compound  space group  case  method  result
ordered Hg0.25Mg0.75S0.25Te0.75  P3m1  -  MACE-MPA-0 (machine-learned potential)  bulk modulus K 37 GPa
BeZnCd4Se6  Cm  on the lattice of BeZnCd4S6  GW (G₀W₀@r2SCAN)  calculated E_gap 2.66 eV